DFT results

Within ωB97X-D3(BJ), gaseous AgCl⁺ (doublet, cation of: silver monochloride) is found to have a Hirshfeld atomic charge of Ag of 0.75 e, a Hirshfeld atomic charge of Cl of 0.25 e, a Hirshfeld ρ$_s$(Ag) of 0.04 and a Hirshfeld ρ$_s$(Cl) of 0.96.

gaseous AgBr⁺ (doublet, cation of: silver monobromide) was studied in ωB97X-D3(BJ), where its Hirshfeld atomic charge of Ag equals 0.71 e, its Hirshfeld atomic charge of Br equals 0.29 e, its Hirshfeld ρ$_s$(Ag) equals 0.04 and its Hirshfeld ρ$_s$(Br) equals 0.96.

gaseous Ag(dmae)⁺ (doublet, cation of: (2-dimethylaminoethoxo)silver) was studied in ωB97X-D3(BJ), where its Hirshfeld atomic charge of Ag equals 0.57 e, its Hirshfeld charge on the 2-dimethylaminoethoxo ligand equals 0.43 e, its Hirshfeld ρ$_s$(Ag) equals 0.01 and its Hirshfeld spin population on the 2-dimethylaminoethoxo ligand equals 0.99.

Within ωB97X-D3(BJ), gaseous AgCl(NH3) (name: amminechlorosilver) is found to have a Hirshfeld atomic charge of Ag of 0.23 e, a Hirshfeld atomic charge of Cl of -0.47 e and a Hirshfeld charge of the ammine ligand of 0.23 e.